Computed values

* monoclinic hafnium oxide (P21/c), N_O–H_i, 0 charge state, on the oxygen site with 3 hafnium neighbors between 2.04 and 2.14 Å: r2SCAN Hf Bader charge averaged over 2 atoms located 2.2 Å from the center of the defect 2.62 e, Bader charge of one Hf atom 2.3 Å from the defect center 2.62 e, Bader charge of one O atom 2.4 Å from the defect center -1.30 e, O Bader charge averaged over 2 atoms located 2.6 Å from the center of the defect -1.36 e, O Bader charge averaged over 2 atoms located 2.7 Å from the center of the defect -1.29 e, Bader charge of one O atom 2.9 Å from the defect center -1.35 e